First-principles data

crystal	system	method	remark	soft-mode frequency along a [cm-1]	soft-mode frequency along b [cm-1]	soft-mode frequency along c [cm-1]	soft-mode share of the ionic permittivity along a	soft-mode share of the ionic permittivity along b	soft-mode share of the ionic permittivity along c
(111)-oriented CaTiO$_3$/CaZrO$_3$ perovskite superlattice	2:2 layering, zero stress, Pc, pc axes labelled a ≤ b ≤ c	PBEsol	the same calculation in r2SCAN+rVV10 missed its lab check	93	113	113	0.35	0.13	0.13
(001)-oriented SrZrO$_3$/BaZrO$_3$ perovskite superlattice	repeated bilayers of 1 and 1 cation planes, free of stress, P21/m symmetry, pseudocubic axes chosen so that a ≤ b	LDA	the same calculation in r2SCAN+rVV10 missed its lab check	133	112	112	0.26	0.16	0.16